{"formula": "ordered Cs0.5Rb0.5CaAs", "sg": "P4mm, tetragonal", "xc": "GGA-PBEsol", "lowest optical phonon at the zone centre (negative if imaginary) [cm⁻¹]": 45.28, "mean electronic relative permittivity": 6.140, "long-wavelength refractive index (mean over directions)": 2.478}
{"formula": "Ga2Si4O11", "sg": "P-1, triclinic", "xc": "MACE-MPA-0+D3(BJ) (machine-learned potential)", "lowest optical phonon at the zone centre (negative if imaginary) [cm⁻¹]": -155.0}
{"formula": "Ra2ZnWO6", "sg": "Fm-3m, cubic", "xc": "r²SCAN", "lowest optical phonon at the zone centre (negative if imaginary) [cm⁻¹]": 101.0}
{"formula": "BaMgHg2Al2", "sg": "P-3m1", "xc": "AM05", "lowest optical phonon at the zone centre (negative if imaginary) [cm⁻¹]": 44.59}
{"formula": "Cs2RbInF6", "sg": "Fm-3m, cubic", "xc": "GGA-PBEsol", "lowest optical phonon at the zone centre (negative if imaginary) [cm⁻¹]": -62.89, "mean electronic relative permittivity": 2.292, "long-wavelength refractive index (mean over directions)": 1.514, "birefringence (extraordinary less ordinary index)": 0.000}
{"formula": "NaH2N", "sg": "P-421m", "case": "-0.5% biaxial strain in the (001) plane", "xc": "HSE06+D3", "lowest optical phonon at the zone centre (negative if imaginary) [cm⁻¹]": 138.2}
{"formula": "Pb6CdSe7", "sg": "I4/mmm, tetragonal", "xc": "GFN1-xTB (tight binding)", "lowest optical phonon at the zone centre (negative if imaginary) [cm⁻¹]": 14.34}
{"formula": "Ba2SnPbO6", "sg": "C2/m", "case": "-2% uniaxial strain along [100]", "xc": "HSE", "lowest optical phonon at the zone centre (negative if imaginary) [cm⁻¹]": 32.98}